Calculated properties

zinc-blende SiGe, nearest-neighbor V_{Si}–P_{Si} pair, an ordered alloy, charge 0, spin 1/2, about C1 symmetry, nucleus: Ge with 3 Si at 2.40 to 2.41 Å, with the most spin by r2SCAN on HSE06 geometries (remark: the ground state is unsure; the isotropic part lacks core polarization) -> isotropic component of the germanium-73 hyperfine tensor -167 MHz, anisotropic ⁷³Ge hyperfine coupling constant b (A∥ = a + 2b) -18.3 MHz
rutile germanium dioxide (space group P42/mnm), N_{O}, charge +2, spin 1/2, about C1 symmetry, nucleus: Ge with 5 O at 1.83 to 1.91 Å and 1 N at 2.04 Å, 2.04 Å from the atom with the most spin by DD-PBE0 on HSE06 geometries (remark: this charge is never the stable one; the isotropic part lacks core polarization) -> isotropic component of the germanium-73 hyperfine tensor 7.98 MHz, anisotropic ⁷³Ge hyperfine coupling constant b (A∥ = a + 2b) 0.20 MHz
diamond-cubic Ge (space group Fd-3m), vacancy of Ge next to interstitial F, at the measured lattice, charge -2, spin 1/2, about C1 symmetry, nucleus: Ge with 4 Ge at 2.45 to 2.49 Å, 7.57 Å from the atom with the most spin by r2SCAN on HSE06 geometries (remark: probably depends on the cell's size; sensitive to the k-mesh; the isotropic part lacks core polarization) -> isotropic component of the germanium-73 hyperfine tensor -10.8 MHz, anisotropic ⁷³Ge hyperfine coupling constant b (A∥ = a + 2b) -1.89 MHz
quartz (silica) (space group P3221), nearest-neighbor O_{i}–Ge_{Si} pair, charge +2, spin 1, about C1 symmetry, nucleus: Ge with 4 O at 1.69 to 1.91 Å, part of the defect, 3.3 Å from the atom with the most spin by DD-PBE0 on HSE06 geometries (remark: the isotropic part lacks core polarization) -> isotropic component of the germanium-73 hyperfine tensor 0.20 MHz, anisotropic ⁷³Ge hyperfine coupling constant b (A∥ = a + 2b) -0.07 MHz
diamond cubic Si (space group Fd-3m), Ge on Si's site next to interstitial Co, charge +1, spin 1, about C2v symmetry, nucleus: Ge with 4 Si at 2.39 to 2.43 Å and 1 Co at 2.77 Å, part of the defect, 2.77 Å from the atom with the most spin by PBEsol on HSE06 geometries (remark: the isotropic part lacks core polarization) -> isotropic component of the germanium-73 hyperfine tensor -2.87 MHz, anisotropic ⁷³Ge hyperfine coupling constant b (A∥ = a + 2b) 0.47 MHz